{"formula": "α-cristobalite SiO₂(101) surface with 4.9 single silanol groups per nm²", "case": "C atom (in a molecule with no bond to the surface; bonded to 2 H, N and C; one of 4 alike) of intact adsorbed SiH2(NEt2)2, coverage 0.61 per nm²", "xc": "PBEsol ΔSCF on r2SCAN+rVV10 geometries", "remark": "not checked against measurements", "core-level C 1s binding-energy shift (relative to C bonded to 2 H, N and C in gaseous SiH2(NEt2)2) [eV]": 0.43}
{"formula": "HfO₂ (amorphous, 6.7 surface OH per nm²)", "case": "C atom (bonded to 2 H and 2 C; one of 2 alike) of intact adsorbed trimethyl(pyrrolidino)silane, coverage 0.84 per nm²", "xc": "r2SCAN ΔSCF on r2SCAN+rVV10 geometries", "remark": "not checked against measurements; one small patch, and a learned potential made the glass", "core-level C 1s binding-energy shift (relative to C bonded to 2 H and 2 C in gaseous SiMe3(NC4H8)) [eV]": -0.88, "initial-state part of the C 1s shift (relative to C bonded to 2 H and 2 C in gaseous SiMe3(NC4H8)) [eV]": 0.31, "final-state (screening) part of the C 1s shift (relative to C bonded to 2 H and 2 C in gaseous SiMe3(NC4H8)) [eV]": -1.19}
{"formula": "Mo(110), with half a layer of O in threefold hollows (2×1)", "case": "C atom (in CH3S; bonded to 3 H and S) of reacted MeSH (split into CH3S (on Mo) and H (on Mo)), coverage 0.89 per nm²", "xc": "r2SCAN ΔSCF on r2SCAN+rVV10 geometries", "remark": "not checked against measurements; other products may be lower", "core-level C 1s binding-energy shift (relative to C bonded to 3 H and S in gaseous MeSH, after adding the adsorbate-free surface's work function) [eV]": -1.96, "initial-state part of the C 1s shift (relative to C bonded to 3 H and S in gaseous MeSH, after adding the adsorbate-free surface's work function) [eV]": 1.06, "final-state (screening) part of the C 1s shift (relative to C bonded to 3 H and S in gaseous MeSH, after adding the adsorbate-free surface's work function) [eV]": -3.02}
{"formula": "(2×2)-O/Ru(0001) (0.25 ML, hcp hollow)", "case": "C atom (in C9H9O3Ru; bonded to 2 H, C and Ru; C-C 1.43 Å, C-Ru 2.23 Å) of the adsorbed product of the step Ru(dmbd)(CO)3 → C9H9O3Ru* + H* (Ru(dmbd)(CO)3 dissociates at a C-H bond of one of the diene's methyls; dmbd = 2,3-dimethylbutadiene), coverage 0.99 per nm²", "xc": "RPBE ΔSCF on r2SCAN+rVV10 geometries", "remark": "not checked against measurements; the product may have lower forms", "core-level C 1s binding-energy shift (relative to C bonded to 2 H, C and Ru in gaseous Ru(dmbd)(CO)3, after adding the adsorbate-free surface's work function) [eV]": -1.32}
{"formula": "clean α-Al₂O₃(0001)", "case": "C atom (bonded to N and 3 C; one of 2 alike) of intact adsorbed SiH2(NHtBu)2, coverage 0.73 per nm²", "xc": "PBEsol ΔSCF on r2SCAN+rVV10 geometries", "remark": "not checked against measurements; partly dissociated, with a bond stretched by over 18%; a bond of the surface opens", "core-level C 1s binding-energy shift (relative to C bonded to N and 3 C in gaseous SiH2(NHtBu)2) [eV]": -0.28}